Calculated properties

amorphous SiO<sub>2</sub> surface with 4.1 OH groups per nm², band of the antisymmetric C-H stretch of CH3 bonded to Si (4 modes per cell) at the reacting site before the step O-H* + O-SiMe2(NMe2)* → (O)2SiMe2* + HNMe2 (earlier: SiMe2(NMe2)2 binds at O-H and loses NMe2 as HNMe2), in-plane cell area of 1.5 nm² / PBEsol (remark: such values missed their lab check in r2SCAN+rVV10; one small patch, and a learned potential made the glass) / intensity-weighted harmonic frequency ΣI_iω_i/ΣI_i 3042 cm-1
Si (silicon), Zn<sub>Si</sub>–C<sub>Si</sub> pair, charge -1, Cs but nearly C3v symmetry, local vibrational mode: the 2nd highest of 3 / PBEsol at r²SCAN's lattice / harmonic wavenumber for a supercell of 64 lattice sites with single-k-point sampling 653 cm-1
β-phase Si<sub>3</sub>N<sub>4</sub> (10-10) surface with areal densities of 4.5 NH<sub>2</sub>/nm² and 4.5 NH/nm², band of the antisymmetric N-H stretch of hydrogen-bonded NH2 bonded to Si (6 modes per cell), in-plane cell area of 1.3 nm² / r²SCAN+rVV10 (remark: such values missed their lab check in r2SCAN+rVV10) / intensity-weighted harmonic frequency ΣI_iω_i/ΣI_i 3532 cm-1 / harmonic wavenumber ν̃ of the deuterated analogue (D instead of H) 2597 cm-1
hydroxylated m-HfO<sub>2</sub>(-111) with 2.3 terminal and 2.3 bridging OH groups per nm², band of the bend of OH bonded to Hf and Zn (the higher in wavenumber of 2 such; one mode per cell) at the reacting site after the step O-H* + ZnEt2 → O-ZnEt* + C2H6, in-plane cell area of 1.3 nm² / PBEsol (remark: such values missed their lab check in r2SCAN+rVV10; the product may have lower forms) / harmonic frequency 860 cm-1
hydroxylated wurtzite ZnO(10-10), with 3.0 terminal OH, 3.0 bridging OH and 3.0 H2O per nm², band of the wag of OH2 bonded to Zn (mixed with the rock of OH2 bonded to Zn; 4 modes per cell), 1.3 nm² cell / rev-vdW-DF2 (remark: such values missed their lab check in r2SCAN+rVV10) / intensity-weighted harmonic frequency ΣI_iω_i/ΣI_i 1043 cm-1
hydroxylated (0001) surface of α-Al<sub>2</sub>O<sub>3</sub> at a bridging OH coverage of 15.3 nm⁻², band of the O-H stretch of hydrogen-bonded OH bonded to two Al (7 modes per cell), in-plane cell area of 1.4 nm² / PBEsol (remark: such values missed their lab check in r2SCAN+rVV10) / intensity-weighted harmonic frequency ΣI_iω_i/ΣI_i 3394 cm-1